At the binary-encounter-Bethe (BEB) theory on G0W0 levels//ωB97X-D3(BJ) level, gaseous SnH2(tBu) (name: (tert-butyl)dihydridotin) (remark: not checked against measurements) shows a kiz (Maxwellian, Te = 2 eV) of 7.4e-16 m³/s, a kiz (Maxwellian, Te = 3 eV) of 5e-15 m³/s, a kiz (Maxwellian, Te = 5 eV) of 2.8e-14 m³/s and a kiz (Maxwellian, Te = 10 eV) of 1.3e-13 m³/s.
At the DD-PBE0 on HSE06 geometries level, N_{O}-H_{i} in MgO (magnesia) (space group Fm-3m, #225) (charge -1, spin 1/2, about Cs symmetry, nucleus: Mg with 1 H at 1.87 Å and 6 O at 2.07 to 2.19 Å, 1.87 Å from the atom with the most spin) (remark: this charge is never the stable one) shows a ²⁵Mg quadrupolar coupling constant CQ of -1.64 MHz and a net spin within the atom's Voronoi cell of -0.002 electrons.
At the rev-vdW-DF2 level, SiH2Cl2(a) → SiHCl2(a) + H(a) on Si-terminated Mo3Si(110) predosed to a coverage of 7.4 Br atoms/nm² (in-plane cell area 1.35 nm²) (remark: this method missed its lab check on clean surfaces' barriers; the saddle has no imaginary mode on a rigid slab; the layer rearranges into a higher form than its reference, and a lower one may exist) shows a barrier height from the adsorbed reactant to the transition state of 1.07 eV and an apparent activation energy relative to the gas-phase reactant of 0.76 eV.
According to HSE06, diffusion of the S_{O}-V_{O} complex in theta-aluminium oxide (space group C2/m, #12) (path: the lowest for long-range travel along one line, charge +2) (remark: a rival form or path lies close; not checked against measurements) has a migration volume (positive if pressure raises the barrier) of -4.4 Å^3, a dE_m/dε for in-plane biaxial strain, (001) plane (ε > 0 in tension) of 205 meV/% and a dE_m/dε (uniaxial stress ∥ [100], tensile ε > 0) of 232 meV/%.
At the r2SCAN ΔSCF on r2SCAN+rVV10 geometries level, a C atom (in C6H18N3Zr; bonded to 3 H and N; one of 2 alike) of the adsorbed product of the step O-Zr(NEtMe)3* + NH3 → O-Zr(NH2)(NEtMe)2* + HNEtMe (earlier: Zr(NEtMe)4 binds at O-H and loses NEtMe as HNEtMe) on (101)-oriented α-cristobalite SiO2 with a single-silanol surface concentration of 4.9 × 10¹⁴ cm⁻² (adsorption density 0.61 nm⁻²) (remark: not checked against measurements; the product may have lower forms) shows a core-electron binding-energy shift, C 1s, relative to C bonded to 3 H and N in Zr(NEtMe)4 gas, averaged over 4 such sites of 0.02 eV, an initial-state part of the C 1s shift (relative to C bonded to 3 H and N in gaseous Zr(NEtMe)4, a mean over 4 such atoms) of 0.35 eV and a final-state (screening) part of the C 1s shift (relative to C bonded to 3 H and N in gaseous Zr(NEtMe)4, a mean over 4 such atoms) of -0.33 eV.
At the r2SCAN+rVV10//rev-vdW-DF2 level, Si2H6(ads) → 2 SiH3(ads) on Mo(110) with 7.1 preadsorbed F atoms per nm² (in-plane cell area 1.12 nm²) (remark: the same calculation in rev-vdW-DF2 missed its lab check on clean surfaces' barriers; the layer rearranges into a higher form than its reference, and a lower one may exist; no saddle, and the path may rise further) shows a peak energy of the proposed reaction pathway with respect to the gaseous reactant of -3.98 eV.
According to harmonic transition-state theory on rev-vdW-DF2, the decomposition of surface-bound CH2OH to surface-bound CHOH and H on Si-terminated ZrSi2(021) (c < a < b) (remark: this method missed its lab check on barriers) has a log10 of the forward rate coefficient in s⁻¹ at 200 °C of 1.7, a log10 of the forward rate coefficient in s⁻¹ at 300 °C of 3.6, a log10 of the forward rate coefficient in s⁻¹ at 400 °C of 4.9 and a 300 °C reverse rate constant per site at unit coverages, log10(k/s⁻¹) of 6.3.
At the HSE06 ΔSCF on r2SCAN geometries level, an In atom (neighbours O at 2.10, 2.11, 2.20 and 2.21 Å; H at 1.82 Å; nearest metal In at 3.24 Å; 1.82 Å from the defect) at an O vacancy with one H 3.9 Å away (charge +1; as H on metal; the missing O was bonded to 1 In and 3 Zn; the metals nearest to the vacant site are Zn at 2.0 Å, Zn at 2.1 Å, Zn at 2.4 Å, In at 2.5 Å and In at 3.0 Å) in amorphous phase of In-Ga-Zn-O with 3:1:1 cation stoichiometry (remark: not checked against measurements; a learned potential made the glass; without the cell's charged background, about 0.2 eV higher per unit of positive charge) shows a core-electron binding energy shift ΔCEBE of In 3d from the In mean in the defect-free film of 0.26 eV.
At the HSE06 on r2SCAN geometries level, an In atom (bonded to 5 O; 3.79 Å from the defect) at interstitial H (charge -1; as H on metal; nearest metals Zn at 1.7 Å, In at 1.9 Å, Zn at 2.9 Å, Zn at 3.4 Å and Ga at 3.5 Å) in amorphous phase of In-Ga-Zn-O with 2:1:3 cation stoichiometry (remark: such values missed their lab check, which had only other elements; a learned potential made the glass; usually not the lowest form at this charge; includes a lasting rearrangement of the glass) shows a ¹¹⁵In quadrupolar coupling constant C_Q of -327 MHz.
At the r2SCAN level, a Ga atom (bonded to 4 O; 3.14 Å from the defect) at an O vacancy (charge +2; the missing O was bonded to 1 In, 2 Ga and 1 Zn; nearest metals In at 2.3 Å, Zn at 2.4 Å, Ga at 2.6 Å, Ga at 2.7 Å and Ga at 3.1 Å) in amorphous phase of In-Ga-Zn-O with 3:2:1 cation stoichiometry (remark: such values missed their lab check; a learned potential made the glass) shows a ⁷¹Ga quadrupolar coupling constant C_Q of 23.5 MHz and a η (EFG) of 0.53.
At the HSE06 level, an O vacancy with added 2 F near the interface of SiO2 on Si(001) (model 2) (z = 5.2 Å into amorphous SiO2, with z = 0 at interface 1) (remark: one site in one model; not checked against measurements) shows a passivation energy relative to F2 molecules (negative if exothermic) with the Fermi level at Si midgap of -9.71 eV and a passivation reaction energy (negative if exothermic) from 2 HF, releasing H2 (Fermi level at mid-gap of Si) of -3.90 eV.
According to r2SCAN ΔSCF on HSE06+D3(BJ) geometries, an O atom (bonded to 2 Si at 1.62 to 1.65 Å with an angle of 119°; 2.7 Å from the defect's centre; 6.0 Å into the amorphous SiO2 from the other interface) at an O vacancy (charge 0; 7.6 Å into the amorphous SiO2 from the interface) in a stack of SiO2 (amorphous) on MoS2 (monolayer) (remark: atoms' shifts narrowly missed their lab check; one small model of the interface) has an O 1s CLS vs. the same atom with the defect absent of -0.37 eV.
According to DD-PBE0 on HSE06 geometries, B_{C}-B_{C} in 3C-silicon carbide (space group F-43m, #216) (3C stacking, Q = +1 e, electron spin 1/2, symmetry ≈ Cs) (remark: probably depends on the cell's size) has a total spin-up minus spin-down population of the B atoms of 0.22 electrons, a total spin-up minus spin-down population of the C atoms of 0.64 electrons and a total spin-up minus spin-down population of the Si atoms of 0.14 electrons.
According to r2SCAN + T-matrix and Boltzmann transport, the N_{O} defect in zincite (zinc(II) oxide) (defects with charge +1 and 2 unpaired electrons, no phonon scattering by free carriers, mean over crystal directions) (remark: this method missed its lab check on dopants that give free carriers; the defect's scattering is probably a little low; leaves out scattering by the defect's spin or reorientation; sensitive to a small gap between the defect's levels) has a defect density threshold for 10% suppression of κph at room temperature of 2.2e+19 per cm³ and a defect density threshold for 50% suppression of κph at room temperature of 3.2e+20 per cm³.
According to LC-ωPBE, the C_2O≡Si• center near the SiO2/3C-SiC(001) interface (0.8 Å into the 3C-SiC from interface 1, total charge 0, reaction: Si• + H2O → Si-OH + H) (remark: one path at one site in one model; the bonds that change differ from those named; the products have a lower arrangement; not checked against measurements) has a reaction energy of 1.58 eV.
According to transition-state theory with Eckart tunneling on CCSD(T)//ωB97X-D3(BJ), the gas-phase protolysis GeH4 + (CH3)2NNH2 → GeH3NHN(CH3)2 + H2 (remark: the same calculation in ωB97M-V missed its lab check on rates; its basis overbinds saddles with such heavy atoms, so the barrier is probably too low) has a log10(k∞/cm³ molecule⁻¹ s⁻¹) at 100 °C of -42.1, a log10(k∞/cm³ molecule⁻¹ s⁻¹) at 200 °C of -36.2, a log10(k∞/cm³ molecule⁻¹ s⁻¹) at 300 °C of -32.2 and a log10(k∞/cm³ molecule⁻¹ s⁻¹) at 400 °C of -29.3.